DFT results

Crystal & Space group & System & Method & Electron effective mass m* [m_0] \\
\hline
monoclinic I2Br & C2, #5 & under uniaxial strain of +0.5% in the [100] direction & SOGGA & 0.71 \\